TiMo3S2Se6 (P3m1), Bi substituting for Mo (site 2 of 3), 1 in 12; rVV10; density of states N(E) averaged over approximately E<sub>F</sub> ± 0.4 eV 0.327 states/eV per atom
Au10 Sr1 Zn2 (#2); r²SCAN; density of states N(E) averaged over approximately E<sub>F</sub> ± 0.4 eV 0.271 states/eV per atom
RhNiP (P4/nmm), Al substituting for Ni, 1 in 8; mTASK; density of states N(E) averaged over approximately E<sub>F</sub> ± 0.4 eV 0.291 states/eV per atom
Al1 Fe1 Ir1 Ta1 (#119), Sn<sub>Al</sub>, 1 of 8 replaced; OFR2; density of states N(E) averaged over approximately E<sub>F</sub> ± 0.4 eV 0.378 states/eV per atom; total magnetization of the cell 0.000 Bohr magnetons; maximum site-projected spin moment 1.667 Bohr magnetons
Ca2CoPt3Si4 (P-4m2), neutral Si vacancy (site 2 of 3), 30-atom cell; r2SCAN+rVV10; density of states N(E) averaged over approximately E<sub>F</sub> ± 0.4 eV 0.457 states/eV per atom; spin polarisation in the vicinity of the Fermi level 3.10 %; maximum site-projected spin moment 1.103 Bohr magnetons
Ag1 Ti1 Zr1 (#129); LDA; density of states N(E) averaged over approximately E<sub>F</sub> ± 0.4 eV 0.887 states/eV per atom
spinel Mg<sub>2</sub>VO<sub>4</sub>, Hf<sub>V</sub>, 1 of 4 replaced; r²SCAN; density of states N(E) averaged over approximately E<sub>F</sub> ± 0.4 eV 0.174 states/eV per atom; spin polarisation in the vicinity of the Fermi level 99.95 %; total magnetization of the cell 3 Bohr magnetons; maximum site-projected spin moment 0.871 Bohr magnetons
L12 NbRh<sub>3</sub>, Sn<sub>Nb</sub>, dopant: Sn, 11.1%; HSE06; density of states N(E) averaged over approximately E<sub>F</sub> ± 0.4 eV 0.406 states/eV per atom
Au1 Ir2 Ta2 (#127); PBEsol; density of states N(E) averaged over approximately E<sub>F</sub> ± 0.4 eV 0.597 states/eV per atom; shear modulus (VRH average) 70.93 GPa; isotropic Young's modulus in the Voigt–Reuss–Hill (VRH) scheme 194.4 GPa; elastic stiffness c11 296.0 GPa; elastic stiffness c12 230.4 GPa; elastic stiffness c13 200.8 GPa
Ba2 Mo1 O6 Ti1 (#139); optB88-vdW; density of states N(E) averaged over approximately E<sub>F</sub> ± 0.4 eV 0.347 states/eV per atom
B5 Cu3 Pt9 (#189); r²SCAN; density of states N(E) averaged over approximately E<sub>F</sub> ± 0.4 eV 0.257 states/eV per atom
C1 Ga1 Mn1 Ti1 (#187), N<sub>C</sub>, 1 of 8 replaced; r²SCAN; density of states N(E) averaged over approximately E<sub>F</sub> ± 0.4 eV 0.495 states/eV per atom; spin polarisation in the vicinity of the Fermi level 21.58 %; total magnetization of the cell 21.86 Bohr magnetons; maximum site-projected spin moment 3.109 Bohr magnetons